Simulation summary

cubic boron monoarsenide (F4̄3m), vacancy on the B sublattice (VB), spin-polarized, total moment 3 μB at charge state 0 and 2 μB at charge state -1 / DD-r2SCAN (remark: the spin is unsure; such values missed their lab check) / vertical PL energy, conduction band electron captured by the defect at q = 0 1.03 eV / vertical photoionization energy for electron emission from charge state -1 1.33 eV / vertical emission energy for recombination of a valence band hole with the defect in charge state -1 0.55 eV / vertical optical ionization energy, hole to the valence band, initial charge state 0 0.85 eV